| Compound | System | Method | Remark | ⁶⁷Zn C_Q [MHz] |
|---|---|---|---|---|
| low-density non-crystalline InGaZnO4 (mass density 5.24 g/cm³) | Zn atom (bonded to 3 O; 2.33 Å from the defect) at interstitial H (charge -1; as a hydroxyl; nearest metals Zn at 2.3 Å, Zn at 2.6 Å, In at 2.9 Å, In at 3.0 Å and In at 3.3 Å) | HSE06 on r²SCAN geometries | such values missed their lab check; a learned potential made the glass; metals trap two of the electrons, and in HSE06 such forms are almost never as stable as charge +1 | 54.3 |